We ran r2SCAN on r2SCAN+rVV10 geometries on 2H-MoS2 (P63/mmc) with Ge on 2.08% of the S sites (7.7×10²⁰ cm⁻³) (bulk layered crystal, periodic array of neutral dopants, at the undoped r2SCAN+rVV10 lattice, no spin-orbit coupling) (remark: not checked against measurements) and found that its conduction-band shift ΔEc relative to the undoped crystal, aligned at the host cores is 0.010 eV, its unfolded spectral weight of the conduction band minimum is 95 % and its Ge contribution to the conduction band minimum is 0.2 %.
When Sn-doped InP (F-43m, 6.25% of P sites substituted, 1.2×10²¹ cm⁻³) (periodic array of neutral dopants, at the undoped r2SCAN+rVV10 lattice, no spin-orbit coupling) is calculated with TASK on r2SCAN geometries (remark: not checked against measurements; its carriers are neither clearly free nor bound), the conduction-band shift ΔEc relative to the undoped crystal, aligned at the host cores is 0.132 eV, the unfolded spectral weight of the conduction band minimum is 90 % and the Sn contribution to the conduction band minimum is 1.2 %.
We ran r2SCAN meta-GGA on SiGe:Mn (F-43m, N_Mn = 7.3×10²⁰ cm⁻³, 3.12% of Si sites) (ordered alloy, periodic array of neutral dopants, at the undoped r2SCAN lattice, no spin-orbit coupling) (remark: not checked against measurements; its carriers are neither clearly free nor bound) and found that its conduction-band shift ΔEc relative to the undoped crystal, aligned at the host cores is 0.056 eV, its unfolded spectral weight of the conduction band minimum is 91 %, its Mn contribution to the conduction band minimum is 6.5 % and its exchange splitting of the conduction band minimum (minority minus majority spin) is -0.072 eV.
We ran TASK on r2SCAN geometries on SiGe (F-43m) with Mn on 6.25% of the Si sites (1.5×10²¹ cm⁻³) (ordered alloy, periodic array of neutral dopants, at the undoped r2SCAN lattice, no spin-orbit coupling) (remark: not checked against measurements; its carriers are neither clearly free nor bound) and found that its conduction-band shift ΔEc relative to the undoped crystal, aligned at the host cores is 0.128 eV, its unfolded spectral weight of the conduction band minimum is 87 %, its Mn contribution to the conduction band minimum is 9.0 % and its exchange splitting of the conduction band minimum (minority minus majority spin) is -0.119 eV.